DFT results

crystal; case; functional; shortest bond length between an N atom of the adsorbate and an Ti atom of the surface [Å]
NO on clean TiN(100); molecular adsorbate, areal density 0.86 nm⁻²; rev-vdW-DF2; 1.86